First-principles data

* rhombohedral ordered Ba0.5Sr0.5PbBr in R3m, superlattice with 1/1 periodicity: SevenNet-l3i5 (machine-learned potential) Hill shear modulus 4.72 GPa, isotropic Young's modulus in the Voigt–Reuss–Hill (VRH) scheme 13.29 GPa, highest zone-center phonon frequency of the computed cell 116.5 1/cm, isotropic Poisson ratio (VRH) 0.408, polycrystalline P-wave velocity 2.267 km s⁻¹, polycrystalline shear wave velocity 0.894 km s⁻¹
* triclinic Ag2SnAsS4 in P1: PET-OMAD-S (machine-learned potential) Hill shear modulus 20.28 GPa, isotropic Young's modulus in the Voigt–Reuss–Hill (VRH) scheme 53.81 GPa, highest zone-center phonon frequency of the computed cell 279.2 1/cm, isotropic Poisson ratio (VRH) 0.327, polycrystalline P-wave velocity 3.706 km s⁻¹, polycrystalline shear wave velocity 1.880 km s⁻¹